Simulation summary

| Compound | Symmetry | System | Theory | Remark | Result |
|---|---|---|---|---|---|
| Cs4HfZrBr12 (cesium hafnium zirconium bromide) | R-3m, no. 166 | - | PET-OMat-S+D3(BJ) (machine-learned potential) | - | shear modulus (Hill average) 5.86 GPa; Young's modulus (Hill average) 15.40 GPa; elastic constant C11 22.65 GPa; elastic constant C12 9.93 GPa; elastic constant C13 8.76 GPa; elastic constant C33 24.06 GPa |
| hexagonal Ag2O | P-3m1 | Pb substituting for Ag, 1 in 18 | GGA-PBEsol | - | substitution energy -1.84 eV |
| ordered Sn0.2Si0.3Ge0.5 | I-4m2, no. 119 | Al_{Si} defect (site 2 of 2), 1 in 9 | GGA-PBEsol | - | substitution energy 0.05 eV |
| HfSnSe2Te2 | - | nanosheet | GGA-PBEsol | - | density of states within about 0.4 eV of the Fermi level 0.264 states/eV per atom |
| TiSi | - | (010) film, about 8 Å thick, with Ta for the outermost Ti | GGA-PBE | - | work function 3.94 eV |
| MgCdSnGeO6 | R3 | - | PBE+D3(BJ) | - | volume 11.2 Å³ per atom |
| Pt-In compound PtIn2 | Fm-3m, no. 225 | (110) facet, 9.0 Å film | GGA-PBEsol | - | mean distance to the nearest neighbour 2.718 Å; distance between the film's outermost nuclei 6.787 Å; shortest distance between two atoms 2.693 Å |
| PtNi2Si3 (platinum nickel silicide) | P-4m2, no. 115 | - | DFT-LDA | - | lattice constant a 3.757 Å; lattice constant c 5.657 Å; density 8.252 g/cm³; mean distance to the nearest neighbour 2.318 Å; mean distance from Pt to its 10 nearest neighbours 2.617 Å |
| YCl | R-3m | - | rev-vdW-DF2 | - | volume 27.5 Å³ per atom |
| Fe2CoPd | P4/mmm | (110) surface, 3.8 Å film | GGA-PBEsol | doubtful | spin polarisation near the Fermi level -61.66 % |
| CoFe2O4 (cobalt iron oxide) | Fd-3m, no. 227 | - | SevenNet-0 (machine-learned potential) | - | volume 11.2 Å³ per atom |
| Si2CGe | P3m1, no. 156 | neutral V_{Ge} defect, 36-atom cell | optB88-vdW | - | density of states within about 0.4 eV of the Fermi level 0.141 states/eV per atom |
| Cu | Fm-3m | neutral H interstitial, 27-atom cell, from the pure elements | r²SCAN | - | formation energy 0.50 eV |
| ordered Hf0.75Zr0.25O2 | P-4m2, no. 115 | neutral V_{O} defect (site 2 of 4), 48-atom cell, from the pure elements | SevenNet-0 (machine-learned potential) | - | formation energy 5.96 eV |
| ordered Si0.5Ge0.5 | P3m1, no. 156 | neutral Ge_{Si} defect (site 1 of 6), 48-atom cell | DFT-LDA | - | mean outward shift of the defect site's first shell of neighbours 0.033 Å; largest shift of a host atom 0.041 Å |
| Al3P2As | I-4m2 | Ti substituting for Al (next to 4 P), 1 in 15 | DFT-LDA | - | net spin moment of the cell 1 μB; largest spin moment on one atom 0.597 μB |
| ordered AlP0.5Sb0.5(11-20) surface | R3m, no. 160 | 10.3 Å film | HSE | - | electron affinity 4.43 eV |
| Sc3AlN4 | Pm-3m | - | PET-OMAD-S (machine-learned potential) | - | bulk modulus 214 GPa |
| Ir-Pt-Al compound Ir2PtAl4 | C2/m, no. 12 | - | r²SCAN | - | density of states within about 0.4 eV of the Fermi level 0.454 states/eV per atom |
| In3Al2GaN6 | Cm | - | PET-OMAD-S (machine-learned potential) | - | volume 13.1 Å³ per atom |
| Ba2ZrPbO6 (barium zirconium lead oxide) | P4/mmm, no. 123 | - | GGA-PBEsol | - | lattice constant a 4.242 Å; lattice constant c 8.440 Å; density 7.316 g/cm³; mean distance to the nearest neighbour 2.275 Å; mean distance from Zr to its 6 nearest neighbours 2.101 Å |
| zinc-blende ScN | F-43m | neutral N vacancy, 32-atom cell | r²SCAN | - | mean outward shift of the defect site's first shell of neighbours 0.067 Å; largest shift of a host atom 0.067 Å |
| TiWAl2Sn2 | Cc | - | PET-OMAD-S (machine-learned potential) | - | elastic Debye temperature 305.4 K |
| Cu2GaAlO4 (copper gallium aluminum oxide) | P-3m1, no. 164 | neutral V_{Ga} defect, 32-atom cell, from the pure elements | GGA-PBEsol | - | formation energy 6.77 eV |